Simulation summary

transition-state theory on optB88-vdW//r2SCAN+rVV10 predicts that the reaction O-H* + Hf(NMe2)4 → O-Hf(NMe2)3* + HNMe2 (Hf(NMe2)4 = tetrakis(dimethylamido)hafnium) at a full inhibitor layer of trimethoxy(phenyl)silane (bound by SiPh(OMe)3 + H* → SiC8H11O2* + CH4O; 2.1 per nm²) on amorphous SiO2 surface with an OH density of 4.1 nm⁻² (at a gas pressure of 10 Pa, in a 1.45 nm² simulation cell) (remark: not checked against measurements; one patch of a glass that a learned potential made; the slab has a lower form; the top may be a constrained point on the way into the layer; with estimated vibrations) has a log10 of net reaction events per site per second at 150 °C, disregarding competing reactions of -2.4, a log10 of net reaction events per site per second at 250 °C, disregarding competing reactions of -3.3 and a log10 of net reaction events per site per second at 350 °C, disregarding competing reactions of -3.8.